Simulation summary

HSE06 on r²SCAN geometries run on amorphous In-Ga-O with In:Ga = 1:5, Ga atom (bonded to 4 O; 2.43 Å from the defect) at an O vacancy holding two H (charge +2; as one H on metal and a hydroxyl; the missing O was bonded to 1 In and 3 Ga; nearest metals Ga at 1.9 Å, Ga at 2.2 Å, Ga at 2.3 Å, In at 2.5 Å and Ga at 3.6 Å) (remark: such values missed their lab check; a learned potential made the glass) finished: quadrupole coupling C_Q of ⁷¹Ga = -21.4 MHz
HSE06 ΔSCF on r²SCAN+rVV10 geometries run on bare m-HfO₂(001) surface, surface Hf atom (bonded to 4 O, and to O of the adsorbate; 0.8 Å below the adsorbate-free surface's top heavy atom) beside intact adsorbed acetic acid, θ = 0.95 nm⁻² (remark: its lab check passed, but had no case like this; the surface is metastable, as it has a lower form; its calibration, in a metal, may not carry over; at best metastable, as a reacted form is lower; a bond of the surface opens; less sure for a transition metal in a compound) finished: core-level Hf 4f7/2 binding energy (from the vacuum level of the adsorbate-free surface, calibrated to one measured line) = 21.93 eV
PBEsol run on Σ75 (7-51)[11-2] symmetric tilt grain boundary in CsCl-type RhAl (remark: not checked against measurements) finished: grain boundary energy = 1.609 J/m²
PBE0-D3(BJ)//ωB97X-D3(BJ) run on gas-phase reaction HfCpCl3 + SiCl(OSiH3)3 → HfCl4 + Si(OSiH3)3(cyclo[CHCHCHCHCH]), second reactant: a molecular model of a chloride; surface modeled: silica (remark: not checked against measurements) finished: reaction enthalpy at 298 K = 83.6 kJ/mol
r²SCAN-D4//ωB97X-D3(BJ) run on gaseous Ta(OH), name: hydroxotantalum (remark: not checked against measurements; a ground state's spin is unsure) finished: adiabatic ionization energy = 6.55 eV
rev-vdW-DF2 run on AlH(CH3) adsorbed on Al/Co-terminated CoAl(110) (remark: this method missed its lab check) finished: formation energy (against Al(s) and CH4(g)) = -1.55 eV
harmonic transition-state theory on r²SCAN+rVV10//rev-vdW-DF2 run on reaction NH₂* + O* → NH* + OH* on the Ni(111) surface (remark: the same calculation in rev-vdW-DF2 missed its lab check on barriers) finished: log10 of the forward rate constant in s⁻¹ (200 °C, per site at unit coverages) = 5.6, log10 of the forward rate constant in s⁻¹ (300 °C, per site at unit coverages) = 6.9, log10 of the forward rate constant in s⁻¹ (400 °C, per site at unit coverages) = 7.8, log10 of the backward rate constant in s⁻¹ (300 °C, per site at unit coverages) = 4.2
RPBE//rev-vdW-DF2 run on the reaction CHNH* → CNH* + H* on Si-terminated C54-TiSi2(111) (remark: not checked against measurements; the surface itself rearranges) finished: reaction energy (each species adsorbed separately) = 1.05 eV